Simulation summary

formula  symmetry  case  expt.  theory  remark  result
Na$_3$VO$_4$ (sodium orthovanadate)  I$\bar{4}$2m, no. 121  (100)-oriented surface, 10.0 Å film  -  DFT-PBE  -  EA 2.7 eV
B2 ruthenium aluminide  -  neutral H in an interstitial position ($\mathrm{H_{i}}$), 32-atom cell  -  DFT-PBEsol  -  maximum atomic displacement in the host lattice 0.111 Å
Ni3Al4  R-3m  Au substituting for Ni (next to 3 Al and 9 Ni), 16.7% Au  -  DFT-PBEsol  -  density of states within about 0.4 eV of the Fermi energy 0.515 states/eV per atom
Cr2O5  Pmmn  sheet, 2 layers  -  rev-vdW-DF2  doubtful  theoretical direct gap E$_g$,dir 0.455 eV
Au1 Cu1 Li4 Sb2  R3m, no. 160  (11$\bar{2}$0)-oriented surface, 6.8 Å film  -  PET-MAD-S 1.6 (machine-learned potential)  -  E$_{surf}$ 0.5 J/m^2
Au1 Cu1 Sn2  P$\bar{3}$m1, no. 164  (10$\bar{1}$0)-oriented surface, 3.7 Å film  -  DFT-PBEsol  -  E$_{surf}$ 0.7 J/m^2
Mo1 S3 Se1 V1  P3m1, no. 156  P-on-Se substitution ($\mathrm{P_{Se}}$), 1 in 4  -  PBE+D3(BJ)  -  energy of substitution 1.3 eV
CrSi2-type tantalum digermanide  -  (0001)-oriented surface, 13.5 Å film  -  DFT-PBE  doubtful: it includes the strain energy of another functional's geometry  E$_{surf}$ 1.7 J/m^2
Ta$_2$O$_5$ (tantala)  Pmmn, no. 59  N-on-O substitution (NO) (site 3 of 3), 10% N  -  DFT-PBEsol  -  a-axis length 3.836 Å; unit-cell parameter b 13.16 Å; c 3.875 Å; average distance from the impurity site to the 2 nearest atoms 1.938 Å; atomic volume change ΔΩ/Ω$_0$ 1.047 %
Cu1 Na3 O2  Ibam, no. 72  neutral vacancy on the Na sublattice (VNa) (4-fold site), 24-atom cell, from the pure elements  -  PET-OMat-S (machine-learned potential)  -  E$_{form}$ 1.3 eV
GaAl2As3  P3m1  Si substituting for Ga (site 2 of 2), 1 in 8  -  DFT (LDA)  doubtful: it includes the strain energy of another functional's geometry  energy of substitution 1.2 eV
Cd2 S1 Te1  P$\bar{4}$m2, no. 115  As-on-Te substitution (AsTe), 1 in 8  -  DFT-PBE  -  a-axis length 4.379 Å; c 6.285 Å; average distance from the impurity site to the 4 nearest atoms 2.614 Å; atomic volume change ΔΩ/Ω$_0$ -1.475 %
AlP (aluminum phosphide)  Pa$\bar{3}$, no. 205  -  AlP (zincblende, F-43m): band gap = 2.45 eV (298 K, indirect)  DFT-r2SCAN  -  theoretical largest energy gap near the Fermi level 1.529 eV; theoretical ε(lowest unoccupied) − ε(highest occupied) 1.529 eV
Pt1 Se1 Te1  P3m1, no. 156  (11$\bar{2}$0)-oriented surface, 9.8 Å film  -  DFT-PBEsol  -  E$_{surf}$ 1.0 J/m^2
Cd3S2Te  P3m1  neutral Cd vacancy (next to 1 S and 3 Te), under -3% of biaxial strain in the (0001) plane (on the ordered crystal's own axes), 24-atom cell, from the pure elements  -  SevenNet-l3i5 (machine-learned potential)  -  E$_{form}$ 0.8 eV
Al1 B2 N3  P3m1, no. 156  (11$\bar{2}$0)-oriented surface, 5.5 Å film  -  DFT-PBEsol  -  E$_{surf}$ 0.8 J/m^2
Al3 Ga1 N4  P$\bar{4}$3m, no. 215  -  -  PET-OMAD-S (machine-learned potential)  -  mean atomic volume 11 Å³ per atom
FeSi-type ZrSb  -  (001)-oriented surface, 11.2 Å film  -  DFT-PBEsol  -  E$_{surf}$ 1.3 J/m^2
C4 Ge1 Si5  Cm, no. 8  neutral vacancy on the Si sublattice (VSi) (next to 3 C), 30-atom cell, from the pure elements  -  AM05  doubtful: it includes the strain energy of another functional's geometry  E$_{form}$ 1.2 eV
Pd1 S1 Se1  P2$_1$/c, no. 14  (001)-oriented surface, 5.7 Å film  -  DFT-PBEsol  -  mean nearest-neighbour distance 2.258 Å; film thickness (nucleus to nucleus) 3.782 Å; min. internuclear distance 2.001 Å
Nb1 V1  -  (010) film, about 14 Å thick ({110} on the underlying cubic axes), with Cr for the outermost V  -  DFT-PBEsol  -  E$_{vac}$ − E$_F$ 4.5 eV
In2 N5 Sc3  Immm, no. 71  (010)-oriented surface, 9.1 Å film  -  DFT-r2SCAN  -  EA 2.4 eV
In1 N5 Sc3 Y1  R3m, no. 160  O-on-N substitution (ON) (site 4 of 5), 1 in 15  -  SCAN  doubtful: it includes the strain energy of another functional's geometry  energy of substitution -2.9 eV
B1 Ga1 P2  R3m, no. 160  neutral Cu in an interstitial position ($\mathrm{Cu_{i}}$), under +1.6% of biaxial strain in the (0001) plane ({111} on the underlying cubic axes), 28-atom cell, from the pure elements  -  DFT (LDA)  doubtful: it includes the strain energy of another functional's geometry  E$_{form}$ 1.6 eV